Computed values

r²SCAN predicts that trigonal YBiTeO6 (#163) has a minimum Te–O interatomic distance of 1.94 Å, a minimum Y–O interatomic distance of 2.26 Å and a minimum Bi–O interatomic distance of 2.40 Å.
r²SCAN+U gives NaLiMnCl6 (P312) a minimum Mn–Cl interatomic distance of 2.30 Å, a minimum Li–Cl interatomic distance of 2.50 Å and a minimum Na–Cl interatomic distance of 2.83 Å.
r²SCAN+rVV10 gives NbNi2Te3 (P21/m) a shortest Ni–Ni distance of 2.51 Å, a minimum Ni–Te interatomic distance of 2.51 Å and a minimum Ni–Nb interatomic distance of 2.63 Å.
r²SCAN predicts that orthorhombic intermetallic Ni2Pd (#71) has a shortest Ni–Ni distance of 2.50 Å and a minimum Ni–Pd interatomic distance of 2.56 Å.
r²SCAN gives monoclinic intermetallic Cu4ZnAl (#12) a shortest Cu–Cu distance of 2.53 Å, a minimum Cu–Zn interatomic distance of 2.53 Å and a minimum Cu–Al interatomic distance of 2.54 Å.
r²SCAN gives tetragonal intermetallic Sc5ZnGa4 (#123) a minimum Sc–Ga interatomic distance of 2.87 Å and a minimum Sc–Zn interatomic distance of 2.87 Å.
r²SCAN+rVV10 predicts that Cs3Tl2NpBr9 (P-3m1) has a minimum Np–Br interatomic distance of 2.76 Å, a minimum Tl–Br interatomic distance of 3.01 Å and a minimum Cs–Br interatomic distance of 3.73 Å.
r²SCAN+rVV10 gives triclinic C5H5BF3NO (#2) a minimum H–N interatomic distance of 1.01 Å, a minimum C–H interatomic distance of 1.08 Å, a minimum C–O interatomic distance of 1.28 Å, a minimum B–F interatomic distance of 1.38 Å and a shortest C–C distance of 1.38 Å.